DFT results

compound, case, method, remark, La-O bond length of the newly formed bond in the product [Å]
hydroxyl-covered (0001) face of hexagonal La2O3 with an areal density of 10.0 OH nm⁻², "reaction OH* + tBuOH → OtBu* + H2O (surface group's replacement), 1.20 nm² cell", r2SCAN+rVV10, the product isn't quite the equation's, 2.54